Calculated properties

Crystal  Case  Theory  Remark  Transition-state energy relative to the separated reactants [eV]  E$_a$ from the adsorbed state [eV]  ΔE$_{TS}$ = E$_{TS}$(with inhibitor) − E$_{TS}$(without inhibitor), best site on each surface [eV]
non-crystalline HfO$_2$ with 6.7 surface OH groups per square nanometer  reaction Ru(tmm)(CO)3 → Ru(tmm)(CO)2* + CO (Ru(tmm)(CO)3 = tricarbonyl(trimethylenemethane)ruthenium) at a full inhibitor layer of (dimethylamino)trimethylsilane (bound by SiMe3(NMe2) + H* → SiC3H9* + C2H7N; 2.5 per nm²), 1.19 nm² cell  rev-vdW-DF2//r2SCAN+rVV10  not checked against measurements; a higher saddle may lie on the way; an unconfirmed saddle; one patch of a glass that a learned potential made  2.47  3.03  1.58